Computed values

Compound & Symmetry & System & Theory & Static dielectric constant \\
\hline
ZnMg$_5$S$_2$Se$_2$Te$_2$ & P1 & - & r2SCAN & 7 \\
BiLaRb$_2$Te$_3$S & Pm & - & r2SCAN & 19 \\
BiLu$_2$PO$_8$ & C2 & - & PBEsol & 17 \\
TaNbAs2O10 & Amm2 & on the lattice of TaNbV2O10 & r2SCAN & 18 \\